DFT results

Crystal  Symmetry  Functional  Compression modulus [GPa]
ordered CdSnS<sub>1.5</sub>Se<sub>0.5</sub>  Cm  DFT-PBEsol  38